Fe5Ni3 (Cmmm), +1.2% biaxial strain in the (100) plane by LDA (remark: doubtful) -> electronic density of states near the Fermi level (within about 0.2 eV) 1.331 states/eV per atom, spin polarization ratio near the Fermi energy 16.92 %, largest on-site spin moment 1.890 μB, E(ε) − E(0) 4.415 meV per atom, mean in-plane stress σ$_∥$ (positive = tensile) 6.126 GPa
LaRhGe$_3$ (I4mm, no. 107) by PBE -> electronic density of states near the Fermi level (within about 0.2 eV) 0.312 states/eV per atom